Compound & System & Method & Shortest bond from adsorbate Ru to surface Al [Å] & Shortest bond from adsorbate C to surface Al [Å] & Shortest bond from adsorbate O to surface Al [Å] & Longest Ru-C bond length within the adsorbate [Å] & Longest C-C bond length within the adsorbate [Å] & Longest C-O bond length within the adsorbate [Å] \\
\hline
Ru(dmbd)(CO)3 adsorbed on Al-terminated RuAl(100) & dmbd: 2,3-dimethylbutadiene & rev-vdW-DF2 & 2.87 & 2.05 & 1.88 & 2.25 & 1.50 & 1.31 \\